Calculated properties

We ran r2SCAN on CsTl4Br3Cl2 (R-3m) and found that its formation energy is -1.3 eV/atom.
We ran r²SCAN+rVV10 on Te2Cl (C2/m) and found that its formation energy is -0.3 eV/atom.
When Nd2RuAl3 (R-3m) is calculated with PBE, the volume is 20 Å³/atom.
We ran r²SCAN+U on Li5Co2F12 (P312) and found that its density is 3.57 g/cm³.
When hexagonal NaGa2Bi2 (P63/mmc) is calculated with r2SCAN, the net magnetic moment is 0.0 μB/atom.
We ran r2SCAN on Pr4N2Se3 (C2/c) and found that its density is 6.16 g/cm³ and its energy above competing phases is -34 meV/atom.
When trigonal BaCu2ThSe4 (P-3m1) is calculated with r²SCAN+rVV10, the net magnetic moment is 0.0 μB/atom.
We ran r2SCAN on tetragonal U3GeN4 (P4/mmm) (remark: the magnetic order is undecided) and found that its largest atomic moment is 1.10 μB, its magnetisation is 0.00 T, its size of the spin polarisation at Fermi level is 0.0 % and its lead of parallel spins over the best other order is -4 meV per magnetic atom.
We ran PBE on trigonal Sc3Ni4Sb3 (P3m1) and found that its computed band gap is 0.0 eV.
We ran r²SCAN+rVV10 on clinopyroxene NaMnGe2O6 and found that its density is 4.65 g/cm³, its energy above competing phases is 2 meV/atom and its cohesive energy is 4.97 eV/atom.
We ran r2SCAN on Cu7O4 (R-3m) and found that its density is 5.75 g/cm³, its cohesive energy is 3.98 eV/atom and its states at Fermi level is 0.558 per eV per atom.
We ran r2SCAN on hexagonal Ni2BeSi (P63/mmc) and found that its volume is 10 Å³/atom.
When LiVO(PO4) (P1) is calculated with r²SCAN+U, the net magnetic moment is 0.0 μB/atom.
When Mn4B6O13 (I-43m) is calculated with r²SCAN+U, the largest atomic moment is 4.07 μB, the magnetisation is 0.00 T and the lead of parallel spins over the best other order is -44 meV per magnetic atom.
When tetragonal Cu2HgCl4 (I-42m) is calculated with r²SCAN+rVV10, the density is 4.86 g/cm³, the energy above competing phases is 73 meV/atom and the cohesive energy is 2.71 eV/atom.
When Hg2HfI6 (R-3) is calculated with HSE06, the computed band gap is 2.6 eV.
We ran r2SCAN on tetragonal TcP2O7 (I-42d) and found that its net magnetic moment is 0.0 μB/atom.
When Nb4NiP (P4/mcc) is calculated with r2SCAN, the volume is 16 Å³/atom.
When orthorhombic Rb2AgAuCl4 (Fmmm) is calculated with r²SCAN+rVV10, the formation energy is -1.4 eV/atom.
We ran r2SCAN on hexagonal Ru3Ir (P63/mmc) and found that its shear modulus is 199 GPa and its Young's modulus is 503 GPa.
When tetragonal dicalcium ferrite (I-42m) is calculated with r²SCAN+U+rVV10, the largest altermagnetic splitting is 0.56 eV, the mean altermagnetic splitting is 0.116 eV and the lead of the best altermagnetic order over the best other is 35.5 meV per magnetic atom.
When hexagonal ThUOs2B6 (P-6m2) is calculated with PBE, the formation energy is -0.5 eV/atom.
When tetragonal LaPdSi3 (I4mm) is calculated with r²SCAN+rVV10, the volume is 18 Å³/atom.
We ran PBE0 on zircon-type lutetium orthophosphate (I41/amd) and found that its net magnetic moment is 0.0 μB/atom.